CHGNet 0.3.0 (machine-learned potential) run on TiMoGe2Si2 in Amm2, +1% uniaxial strain parallel to [001] (remark: without LO-TO splitting) finished: highest zone-center phonon = 246 cm⁻¹
r2SCAN run on Sc2IrCo in Fm-3m finished: volume = 16.2 Å³ per atom
r2SCAN run on MgIr3 in Imm2 finished: longest distance from Mg to its first shell of neighbours = 2.813 Å
r2SCAN run on CoPd5GeSi2 in Amm2 finished: calculated band gap = 0.00 eV
r2SCAN+rVV10 run on Li4Sr3SnPbN6 in Cm, on the lattice of Li4Sr3SnGeN6 finished: calculated smallest direct gap = 1.644 eV
LDA run on MgZn3Se4 in P-43m finished: volume = 22.4 Å³ per atom
r2SCAN+D3(BJ) run on CdThF6 in Fm-3m finished: mean electronic relative permittivity = 1.973, long-wavelength refractive index (mean over directions) = 1.405, birefringence (extraordinary less ordinary index) = 0.000
PET-MAD-S 1.6 (machine-learned potential) run on HfZrZnIn in I4/mmm, at 15 GPa (remark: without LO-TO splitting) finished: highest zone-center phonon = 247 cm⁻¹